[rev-vdW-DF2] MoO₂(acac) on Mo(111), acac: acetylacetonate: d_min(Mo_ads-Mo_surf) = 2.58 Å, d(C_ads–Mo_surf), shortest = 2.28 Å, d(O_ads–Mo_surf), shortest = 2.01 Å, d_max(C-C) within the adsorbate = 1.52 Å, maximum Mo–O bond distance in the adsorbate = 2.13 Å, maximum C–O bond distance in the adsorbate = 1.43 Å